DFT results

loss of one H atom from adsorbed SiHCl3 to the Rh(111) surface, leaving SiCl3* and H* / optB88-vdW//rev-vdW-DF2 (remark: the same calculation in rev-vdW-DF2 missed its lab check; it probably has a faster way to split; no saddle, as the path falls straight to the products) / activation energy along the proposed path, from the adsorbed reactant: 0.12 eV / energy of the highest point on the proposed path relative to the gas-phase reactant: -0.52 eV
the reaction Ti(CH3CH(CH3)O)3(NH2)* → Ti(CH3CH(CH3)OH)(CH3CH(CH3)O)2(NH)* on N/Ti-terminated TiN(100) / RPBE//rev-vdW-DF2 (remark: no saddle, and the path may rise further) / activation energy along the proposed path, from the adsorbed reactant: 1.49 eV
reaction Mo(CH3)Cp2Cl* → MoCp2Cl* + CH3* on Mo(110) / optB88-vdW//rev-vdW-DF2 (remark: the same calculation in rev-vdW-DF2 missed its lab check; the barrier may be far too high, as the path may not begin at the reactant's lowest pose; no saddle was found on the path) / activation energy along the proposed path, from the adsorbed reactant: 0.38 eV
the reaction Ru(CH3C(CH2)CHC(CH2)CH2)* → Ru* + CH3C(CH2)CHC(CH2)CH2* on Ru(10-15) / rev-vdW-DF2 (remark: this method missed its lab check; an earlier saddle may be higher; no saddle, and the path may rise further) / activation energy along the proposed path, from the adsorbed reactant: 0.55 eV
the reaction Hf(NH)Cl3* → Hf(HCl)NCl2* on Hf/N-terminated HfN(100) / optB88-vdW//rev-vdW-DF2 (remark: the same calculation in rev-vdW-DF2 missed its lab check; the program warned about an electronic state; probably too high; no saddle, and the path may rise further) / activation energy along the proposed path, from the adsorbed reactant: 3.18 eV
reaction Ni(cyclo[CCHCHCHCH])(Cp)* → Ni(Cp)* + cyclo[CCHCHCHCH]* on Ni(111) / RPBE//rev-vdW-DF2 (remark: no saddle, and the path may rise further) / activation energy along the proposed path, from the adsorbed reactant: 1.25 eV
HI* → H* + I* on Al/Ni-terminated NiAl(110) / rev-vdW-DF2 (remark: this method missed its lab check; no saddle, as the path falls straight to the products) / activation energy along the proposed path, from the adsorbed reactant: 0.00 eV / energy of the highest point on the proposed path relative to the gas-phase reactant: -0.36 eV
the reaction Al(C2H5)3Cl* → Al(C2H5)2Cl* + C2H5* on Al/Ir-terminated IrAl(110) / rev-vdW-DF2 (remark: this method missed its lab check; a bond is so stretched that an adsorbate may be little more than its pieces; the barrier may be far too high, as the path may not begin at the reactant's lowest pose; the path may not begin at the reactant's pose; no saddle was found on the path) / activation energy along the proposed path, from the adsorbed reactant: 0.40 eV
SiH3SiHSiH3* → SiH3SiH* + SiH3* on Co/Si-terminated CoSi2(110) / RPBE//rev-vdW-DF2 (remark: an adsorbate has partly split; the barrier may be far too high, as the path may not begin at the reactant's lowest pose; no saddle, as the path falls straight to the products) / activation energy along the proposed path, from the adsorbed reactant: 0.51 eV
the reaction Ru(cyclo[CCHCHCHCH])* → Ru* + cyclo[CCHCHCHCH]* on Ru/Si-terminated CsCl-type RuSi(110) / RPBE//rev-vdW-DF2 (remark: no saddle, and the path may rise further) / activation energy along the proposed path, from the adsorbed reactant: 1.75 eV
reaction Al(C2H5)(Cp)* → Al(Cp)* + C2H5* on Al-terminated Al3Ta(110) / r2SCAN+rVV10//rev-vdW-DF2 (remark: the same calculation in rev-vdW-DF2 missed its lab check; no saddle was found on the path; the top lies below the separated reactants or products) / activation energy along the proposed path, from the adsorbed reactant: 0.18 eV
dissociation of adsorbed SiHI2 into adsorbed SiI2 and H on the Ni/Si-terminated NiSi(111) surface / rev-vdW-DF2 (remark: this method missed its lab check; the surface itself rearranges; no saddle, as the path falls straight to the products) / activation energy along the proposed path, from the adsorbed reactant: 0.25 eV
the reaction Ni(acac)2* → Ni(acac)* + acac* on Si-terminated NiSi2(111), acac: acetylacetonate / RPBE//rev-vdW-DF2 (remark: no saddle, and the path may rise further; the reactant is unbound in this method, so this means little) / activation energy along the proposed path, from the adsorbed reactant: 0.58 eV
SiI2(a) → SiI(a) + I(a) on the Si-terminated (110) face of Mo3Si / optB88-vdW//rev-vdW-DF2 (remark: the same calculation in rev-vdW-DF2 missed its lab check; no saddle, and the path may rise further; the top lies below the separated reactants or products) / activation energy along the proposed path, from the adsorbed reactant: 0.02 eV / energy of the highest point on the proposed path relative to the gas-phase reactant: -2.88 eV
the reaction SiH3SiHSiH3* → SiH3SiH* + SiH3* on Si-terminated tetragonal WSi2(112) / r2SCAN+rVV10//rev-vdW-DF2 (remark: the same calculation in rev-vdW-DF2 missed its lab check; no saddle, as the path falls straight to the products) / activation energy along the proposed path, from the adsorbed reactant: 0.40 eV
the reaction MoO(HCl)(NH)Cl3* → MoO(NH)Cl3* + HCl* on Mo/N-terminated β-Mo2N(001) / RPBE//rev-vdW-DF2 (remark: no saddle, as the path falls straight to the products; the top lies below the separated reactants or products) / activation energy along the proposed path, from the adsorbed reactant: -0.10 eV
elementary step *CuCl → *Cu + *Cl on the Al-terminated (001) surface of θ-phase CuAl2 / rev-vdW-DF2 (remark: this method missed its lab check; the surface itself rearranges; no saddle, as the path falls straight to the products) / activation energy along the proposed path, from the adsorbed reactant: 0.19 eV / energy of the highest point on the proposed path relative to the gas-phase reactant: -3.13 eV
surface reaction Ti(CH3C(CH2)CH3)(CH3)Cl2(ads) → Ti(CH3)Cl2(ads) + CH3C(CH2)CH3(ads) on Al-terminated γ-TiAl(110) / optB88-vdW//rev-vdW-DF2 (remark: the same calculation in rev-vdW-DF2 missed its lab check; no saddle, as the path falls straight to the products) / activation energy along the proposed path, from the adsorbed reactant: 0.16 eV
the reaction MoO(OH)Cl2* → MoOCl2* + OH* on Si-terminated Mo5Si3(110) / RPBE//rev-vdW-DF2 (remark: a bond is so stretched that an adsorbate may be little more than its pieces; the barrier may be far too high, as the path may not begin at the reactant's lowest pose; no saddle, as the path falls straight to the products) / activation energy along the proposed path, from the adsorbed reactant: 0.66 eV
surface reaction SiHI(a) → SiI(a) + H(a) on the Si termination of hexagonal MoSi2(10-11) / r2SCAN+rVV10//rev-vdW-DF2 (remark: the same calculation in rev-vdW-DF2 missed its lab check; the surface itself rearranges; no saddle was found on the path) / activation energy along the proposed path, from the adsorbed reactant: 0.13 eV
reaction Pt(cyclo[CH2CH2CHCHCH2CHCHCH])* → Pt* + cyclo[CH2CH2CHCHCH2CHCHCH]* on Si-terminated PtSi(011) (axes b < a < c) / rev-vdW-DF2 (remark: this method missed its lab check; a much lower path may exist; no saddle, and the path may rise further) / activation energy along the proposed path, from the adsorbed reactant: 1.35 eV
AlH(CH3)2F* dissociation into Al(CH3)2F* and H* on Al-terminated RuAl(100) with 13.0 preadsorbed F atoms per nm², 1.07 nm² of surface per periodic cell / optB88-vdW//rev-vdW-DF2 (remark: the same calculation in rev-vdW-DF2 missed its lab check on clean surfaces' barriers; the surface itself rearranges; the layer rearranges into a higher form than its reference, and a lower one may exist; no saddle, and the path may rise further) / activation energy along the proposed path, from the adsorbed reactant: 0.67 eV
CoH(PF3)2* → CoH(PF3)* + PF3* on Al/Co-terminated CoAl(110) / RPBE//rev-vdW-DF2 (remark: the program warned about an electronic state; no saddle, as the path falls straight to the products; the top lies below the separated reactants or products) / activation energy along the proposed path, from the adsorbed reactant: -0.17 eV
reaction Zn(N(CH3)2)(C2H5)* → Zn(C2H5)* + N(CH3)2* on W(110) / r2SCAN+rVV10//rev-vdW-DF2 (remark: the same calculation in rev-vdW-DF2 missed its lab check; no saddle, as the path falls straight to the products; the top lies below the separated reactants or products) / activation energy along the proposed path, from the adsorbed reactant: -0.01 eV / energy of the highest point on the proposed path relative to the gas-phase reactant: -3.21 eV
surface reaction Ta(NH)Cl3(ads) → Ta(HCl)NCl2(ads) on N-terminated ε-TaN(10-11) / r2SCAN+rVV10//rev-vdW-DF2 (remark: the same calculation in rev-vdW-DF2 missed its lab check; no saddle, and the path may rise further) / activation energy along the proposed path, from the adsorbed reactant: 1.98 eV
Ir(cyclo[CCHCHCHCH])(cod)* → Ir(cod)* + cyclo[CCHCHCHCH]* on Ir(211), cod: 1,5-cyclooctadiene / RPBE//rev-vdW-DF2 (remark: no saddle, and the path may rise further) / activation energy along the proposed path, from the adsorbed reactant: 0.50 eV
the reaction SiFI3* → SiFI2* + I* on Si-terminated MnP-type RhSi(011) (axes b < a < c) / RPBE//rev-vdW-DF2 (remark: no saddle, as the path falls straight to the products; the reactant is unbound in this method, so this means little) / activation energy along the proposed path, from the adsorbed reactant: 0.03 eV
elementary step *Al(CH3CH(CH2)CH3)(CH3) → *Al(CH3CH(CH2)CH3) + *CH3 on Al3Ti(110) (Al termination) / r2SCAN+rVV10//rev-vdW-DF2 (remark: the same calculation in rev-vdW-DF2 missed its lab check; no saddle, as the path falls straight to the products; the top lies below the separated reactants or products) / activation energy along the proposed path, from the adsorbed reactant: 0.02 eV
the reaction Co(tmeda)Cl2* → CoCl2* + tmeda* on Co/Si-terminated CoSi(100), tmeda: tetramethylethylenediamine / RPBE//rev-vdW-DF2 (remark: no saddle, and the path may rise further; the top lies below the separated reactants or products) / activation energy along the proposed path, from the adsorbed reactant: -0.05 eV / energy of the highest point on the proposed path relative to the gas-phase reactant: -1.20 eV
surface reaction Nb(CH3O)4_ads → Nb(CH3O)3_ads + CH3O_ads on NbSi2(10-12), Si termination / r2SCAN+rVV10//rev-vdW-DF2 (remark: the same calculation in rev-vdW-DF2 missed its lab check; no saddle was found on the path) / activation energy along the proposed path, from the adsorbed reactant: 0.03 eV
TiSi2(131) surface step SiClF(ad) → SiF(ad) + Cl(ad) (Strukturbericht C54, Si/Ti-terminated, cell edges a < b < c) / r2SCAN+rVV10//rev-vdW-DF2 (remark: the same calculation in rev-vdW-DF2 missed its lab check; no saddle was found on the path) / activation energy along the proposed path, from the adsorbed reactant: 0.02 eV
cleavage of cyclo[C(CH2CH3)(SiH)CHCHCHCH]* into (EtCp)* and SiH* on the Si-terminated (011) facet of IrSi (cell edges b < a < c) / r2SCAN+rVV10//rev-vdW-DF2 (remark: the same calculation in rev-vdW-DF2 missed its lab check; no saddle, as the path falls straight to the products) / activation energy along the proposed path, from the adsorbed reactant: 0.45 eV